Simulation summary

Task: estimate the r2SCAN result for the (11-26) symmetric tilt boundary about the [1-100] axis in hexagonal close-packed Hf (remark: a lower structure may exist).
Answer: radius of the largest empty sphere, measured to the nearest atom center 2.36 Å

Q: What does r2SCAN+rVV10 give for the band of the symmetric C-H stretch of CH3 bonded to Si (3 modes per cell) at the reacting site after the step SiMe3(NMe2) → SiMe3* + NMe2* on clean Cu(100) surface (simulation cell of 1.0 nm²) (remark: such values missed their lab check in r2SCAN+rVV10; the product may have lower forms)?
A: The intensity-weighted centroid of the harmonic frequencies is 2978 cm^-1, the anharmonicity-corrected wavenumber (Morse model) is 2848 cm^-1 and the harmonic wavenumber ν̃ of the deuterated analogue (D instead of H) is 2140 cm^-1.

Task: estimate the rev-vdW-DF2 result for Si2Cl6* → 2 SiCl3* at the Si-terminated tetragonal MoSi2(112) surface covered beforehand by 4.8 I per square nanometre (A = 1.24 nm²) (remark: this method missed its lab check on clean surfaces' barriers; the barrier may be too high, as the path starts above the reactants' lowest state; the surface itself rearranges; the layer rearranges into a higher form than its reference, and a lower one may exist; the clean surface's value is doubtful).
Answer: ETS(covered) − ETS(clean), both relative to the gas phase 2.31 eV

Q: What does HSE06 give for the complex formed by Pt at a substitutional site and S at a substitutional site (Pt_{Si}–S_{Si}) in diamond cubic Si (lowest formation energy configuration for each q) (remark: the spin is unsure)?
A: The defect level E(+1/0) − Ev, hydrostatic strain with ΔV/V₀ = -1.5% is 0.696 eV, the defect level E(+1/0) − Ev, hydrostatic strain with ΔV/V₀ = +1.5% is 0.706 eV, the charge transition level ε(+1/0) relative to the VBM at -2% biaxial strain in the (001) plane, most favorable defect orientation is 0.694 eV, the charge transition level ε(+1/0) relative to the VBM at +2% biaxial strain in the (001) plane, most favorable defect orientation is 0.643 eV, the ε(+1/0) − E_VBM for the lowest-energy orientation under [110] uniaxial stress at -1% strain is 0.691 eV and the ε(+1/0) − E_VBM for the lowest-energy orientation under [110] uniaxial stress at +1% strain is 0.681 eV.

Q: What does optB88-vdW//rev-vdW-DF2 give for the reaction AlH3(N(CH3)3)* → AlH3* + N(CH3)3* on Al-terminated RuAl(100) precovered with 3.1 (Cp) per nm² (A = 1.61 nm²) (remark: the same calculation in rev-vdW-DF2 missed its lab check on clean surfaces' barriers; no saddle, and the path may rise further)?
A: The maximum energy along the proposed reaction path, relative to the adsorbed reactant is 0.83 eV and the highest energy on the proposed pathway, relative to the vapour-phase reactant is -0.46 eV.

Q: What does r2SCAN+rVV10 give for the reaction O-SiH3* + MeOH → O-SiH2(OMe)* + H2 (co-reactant's ligand exchange; following O-H* + SiH3(NiPr2) → O-SiH3* + HNiPr2; the grafted Si is bonded to one O of the surface) on α-cristobalite SiO2(101) with 4.9 single silanols per nm² (1.63 nm² cell) (remark: this method missed its lab check on barriers; a higher saddle may lie on the way)?
A: The forward barrier from the adsorbed state is 1.36 eV, the energy of the transition state with respect to the infinitely separated reactants is 0.55 eV and the reverse barrier from the adsorbed products is 1.93 eV.

Q: What does HSE06-D3(BJ)//r2SCAN+rVV10 give for the etch step HCl(g) → Cl (on 1 Al) + H (on 1 O), with the surface's O-Al and O-Al parted (HCl splitting its H-Cl bond, starting over Al and O) on amorphous Al2O3 with 7.2 F per nm² (1.11 nm² cell) (remark: not checked against measurements; one patch of a glass that a learned potential made; the surface is metastable, as it has a lower form)?
A: The adsorption energy of the pre-reaction complex (negative if exothermic) is -0.67 eV.

Q: What does r2SCAN give for the tetragonal titanium oxide TiO2(1 0 1) surface (P42/mnm) (rutile phase, relaxed 1×1 slab, thickness 17.4 Å, interlayer spacing at the cut 0.97 Å, O termination on both faces) (remark: may depend on the slab's thickness; may be a surface state)?
A: The binding energy of the highest occupied state relative to the vacuum level is 6.93 eV.

Q: What does r2SCAN give for SiC (P63mc) (6H polytype, in tension along [2-1-10], other stresses relaxed)?
A: The elastic strain energy per atom under a tensile strain of 30% is 770.0 meV per atom, the elastic strain energy per atom under a tensile strain of 32.5% is 854.4 meV per atom, the elastic strain energy per atom under a tensile strain of 35% is 936.9 meV per atom and the elastic strain energy per atom under a tensile strain of 37.5% is 1017.2 meV per atom.

Task: estimate the r2SCAN-D4/SMD//B3LYP-D4 result for the aqueous oxidation of the Ge-Si bond of GeH(SiH3)(OH)-SiH3 (a cluster model of SiGe) by H2O2 with HF (3 further explicit waters, etchant at 1 mol/L, its parts already together, multistep oxidation) (remark: this method missed its lab check; ωB97M-V's barriers for Ge and SiGe are far above those from measured etch rates).
Answer: free energy of activation ΔG_act (25 °C, max. rise from reactants or any prior minimum) 60.2 kJ/mol and log10(k_Eyring/s⁻¹) per bond at 25 °C with 1 mol/L pre-associated etchant 2.2

Q: What does r2SCAN with semicore states give for the 72 Ga atoms in Ga2O3 (amorphous) (no defects, quench #6) (remark: such values missed their lab check; a learned potential made the glass)?
A: The avg. ⁷¹Ga QCC magnitude (C_Q, all sites) is 18.4 MHz, the average magnitude of C_Q(⁷¹Ga) for the 37 Ga atoms bonded to 4 O is 18.4 MHz, the average magnitude of C_Q(⁷¹Ga) for the 31 Ga atoms bonded to 5 O is 19.0 MHz and the average magnitude of C_Q(⁷¹Ga) for the 4 Ga atoms bonded to 6 O is 13.3 MHz.

Task: estimate the LDA on PBEsol geometries result for tantalum atoms randomly occupying aluminum lattice sites in cubic NiAl intermetallic (Pm-3m) (defect concentration 12% on the Al sublattice, 6.1 per 100 sites overall, FM starting configuration).
Answer: average local moment magnitude 0.00 μ_B and maximum absolute atomic magnetic moment 0.00 μ_B

Task: estimate the transition-state theory on HSE06-D3(BJ)//r2SCAN+rVV10 result for the reaction H2Se(g) → SeH* + H* (dissociative adsorption; SeH goes to the In atom and H to the P atom) at two bonded surface atoms (bare In and bare P) on clean InP(110) (1.47 nm² cell) (remark: r2SCAN+rVV10 missed its lab check on barriers).
Answer: common logarithm of the barrier-crossing frequency per free site, in s⁻¹, from the gas at 1 Torr and 400 °C 4.6, common logarithm of the barrier-crossing frequency per free site, in s⁻¹, from the gas at 1 Torr and 550 °C 4.2, common logarithm of the barrier-crossing frequency per free site, in s⁻¹, from the gas at 1 Torr and 700 °C 4.0, log10 k (s⁻¹) for barrier crossing from the adsorbed state, 400 °C 7.8, log10 k (s⁻¹) for barrier crossing from the adsorbed state, 550 °C 8.8 and log10 k (s⁻¹) for barrier crossing from the adsorbed state, 700 °C 9.5

Task: estimate the PBEsol result for Al0.67Sc0.33N:As (wurtzite, 4.17% of anion sites substituted) (zero pressure, single Al32Sc16N46As2 SQS realization, uniform (no nucleation or domain walls) switching through the layered hexagonal structure) (remark: not checked against measurements).
Answer: ferroelectric switching energy barrier 117.4 meV per formula unit, relative energy of the reversed state (initial state = 0, dopants not redistributed) 3.3 meV per formula unit and Ps along c (ΔP/2) 109.2 μC cm⁻²

Q: What does DLPNO-CCSD(T)/CBS//B3LYP-D4 plus ωB97M-V/SMD solvation give for the NH3-assisted reaction of H2O with Si(SiH3)F2-H (Si cluster model) that breaks the Si–H bond in aqueous solution (explicit solvation by 3 further H2O, 1 mol dm⁻³ etchant, by an associative mechanism) (remark: this method missed its lab check; the change with temperature is unreliable)?
A: The log10(k_Eyring/s⁻¹) per bond at 80 °C with 1 mol/L etchant is 3.6.

Task: estimate the r2SCAN on r2SCAN+rVV10 geometries result for a free-standing Hf0.5Zr0.5O2 slab (parent phase: polar orthorhombic Pca21, orientation: (001), cation layers: 6) (polar axis c, Hf and Zr in alternate planes, 1×2 cell, with 2 × (OH⁻ added on the positive face and H⁺ added on the negative face), doped with 1 N for O and 1 F for O per 53 Å² cell, dopants in the outermost cation layer at the polarization's negative face) (remark: not checked against measurements).
Answer: N substitution energy, HF and NH3 consumed and H2O produced 0.118 eV per N

Task: estimate the HSE06 ΔSCF on r2SCAN+rVV10 geometries result for a Cl atom (in Cl5W; bonded to W; Cl-W 2.26 Å; one of 2 alike) of reacted WCl6 (split into Cl5W (on Hf and O) and Cl (on Hf)) on bare m-HfO2(-111) surface (areal coverage of 0.76 per square nanometer) (remark: not checked against measurements; other products may be lower; less sure, as electrons probably drifted into a level that the hole pulls down).
Answer: chemical shift ΔEb of the chlorine 2p3/2 binding energy relative to chlorine bonded to tungsten in WCl6 vapour -1.08 eV

Task: estimate the ωB97M-V//ωB97X-D3(BJ) result for gaseous Nb(O)HEt2 (name: diethylhydridooxoniobium).
Answer: change in cation energy upon geometry optimization from the neutral structure (cation rearranges) -2.00 eV

Task: estimate the optB88-vdW//rev-vdW-DF2 result for the loss of one Cl atom from adsorbed SiCl2F2 to the Co/Si-terminated CoSi2(110) surface, leaving SiClF2* and Cl* (remark: not checked against measurements).
Answer: reaction energy relative to isolated adsorbed species, without coadsorbate interactions -0.77 eV

Task: estimate the transition-state theory on RPBE//r2SCAN+rVV10 result for the etch step (*Ge)2(*GeH)Ge(SH) + HF(g) → (*Ge)(*GeH)GeF(SH) + *GeH (HF breaking the Ge-Ge back bond) on Ge(100)-(2×1) bearing one H and one SH per dimer, with the SH groups lined up along one side of the row (initial geometry of the site Ge: Ge–S 2.26 Å, Ge–Ge 2.45, 2.46 and 2.50 Å, 1.28 nm² in-plane cell) (remark: r2SCAN+rVV10 missed its lab check on barriers; a lower path may exist).
Answer: log10 of the gas-surface reaction rate per open site in s⁻¹ at 1 Torr and 25 °C, gas phase as the initial state -26.3, log10 of the gas-surface reaction rate per open site in s⁻¹ at 1 Torr and 250 °C, gas phase as the initial state -13.9 and log10 of the gas-surface reaction rate per open site in s⁻¹ at 1 Torr and 600 °C, gas phase as the initial state -7.1

Task: estimate the r2SCAN result for an O vacancy with added 2 H near the interface of Al2O3 on Ga-terminated GaAs(001) (0.1 Å into the amorphous Al2O3 from interface 1, the upper cation-terminated (001) face of GaAs against Al2O3) (remark: one site in one model; shallow levels aren't counted; the passivant doesn't stay bonded at the defect; includes a wider rearrangement of the stack).
Answer: preferred charge state in the p-type limit (Fermi level at the GaAs VBM) 4 e and stable defect charge state at EF = EC of GaAs 0.00 e

Task: estimate the r2SCAN result for Pca2₁ HfO2 with 6.25% Lu on cation sites, compensated by vacancies on 1.56% of O sites (biaxially strained (-2%) (111) film, single Hf30Lu2O63 SQS, coherent polarization reversal, O-crossing path through Pbcm (cation planes traversed)) (remark: the same calculation in r2SCAN+rVV10 missed its lab check; real films switch at far lower fields).
Answer: intrinsic switching field from the maximum slope of the energy path, forward 19.7 MV/cm and Ec,int from the path's maximum slope, backward direction 19.6 MV/cm

Q: What does r2SCAN molecular dynamics give for the recoil ejection of Al from the surface of pristine Al(111) after an uptake of 1.2 O atoms nm⁻² (surface-normal outward recoil, Er = 5.224 eV, Al with 9 Al-Al / 1 Al-O bonds to the surface, 0.76 Å below the topmost atom, lateral cell 0.83 nm², 0 K, one trajectory)?
A: The potential energy gained by the system at time 75.3 fs is 3.75 eV, the potential energy gained by the system at time 93.3 fs is 4.20 eV, the potential energy gained by the system at time 120.3 fs is 4.42 eV and the potential energy gained by the system at time 150.3 fs is 4.62 eV.

Task: estimate the r2SCAN result for an O atom (of a hydroxyl; neighbours Ga at 1.94 Å (which has 4 O), In at 2.29 Å (5 O), In at 2.35 Å (6 O); H at 0.978 Å; 0.98 Å from the defect) at interstitial H (charge +1; as a hydroxyl; nearest metals Ga at 2.4 Å, In at 2.6 Å, In at 2.7 Å, In at 3.4 Å and In at 3.6 Å) in amorphous ternary oxide containing indium and gallium in a mole ratio of 3 to 1 (remark: such values missed their lab check; a learned potential made the glass).
Answer: ¹⁷O quadrupolar coupling constant C_Q -6.06 MHz and η (EFG) 0.62